Calculated properties

TlCuO [C2/m]; DFT-HSE06; calculated band gap 0.72 eV